Computed values

| Compound | Symmetry | Case | Method | Remark | Result |
|---|---|---|---|---|---|
| PtAl2 | Fm-3m | free-standing 0.94 nm diameter [100] nanowire, 24 atoms per repeat, as Al16Pt8 | RPBE on rescaled r2SCAN geometries | this method missed its lab check on elements' work functions | WF 3.98 eV |
| clean rutile TiO2(110) surface | - | ligand transfer O* + COF2 → O-COF* + F*, which hands F to a top Ti atom (originally bonded to 5 O), 1.15 nm² cell | HSE06-D3(BJ)//r2SCAN+rVV10 | not checked against measurements; sensitive to the slab's thickness | E_ads before reaction (negative = bound) -1.22 eV; reaction energy with the separated reactants as the zero of energy -2.37 eV |
| a-InGaZnO (In:Ga:Zn = 4:1:1) | - | O atom (bonded to 1 In and 3 Zn; 3.38 Å from the defect) at an O vacancy with one H 4.2 Å away (charge -1; as H on metal; the missing O was bonded to 1 In and 2 Ga; the metals nearest to the vacant site are Zn at 1.7 Å, In at 1.8 Å, In at 2.3 Å, In at 2.4 Å and Ga at 3.5 Å) | r2SCAN meta-GGA | such values missed their lab check; a learned potential made the glass; metals trap two of the electrons, and in HSE06 such forms are almost never as stable as charge +1 | ¹⁷O C_Q 1.21 MHz; η_Q 0.86 |
| a-InGaZnO (In:Ga:Zn = 3:1:1) | - | O atom (bonded to 1 In, 1 Ga and 1 Zn; 3.91 Å from the defect) at interstitial H (charge -1; as a hydroxyl; nearest metals Ga at 2.4 Å, Zn at 2.5 Å, In at 2.6 Å, In at 2.8 Å and In at 2.9 Å) | HSE06 on r2SCAN geometries | such values missed their lab check; a learned potential made the glass; it may ionize in a larger cell; metals trap two of the electrons, and in HSE06 such forms are almost never as stable as charge +1; includes a lasting rearrangement of the glass | ¹⁷O C_Q 5.16 MHz |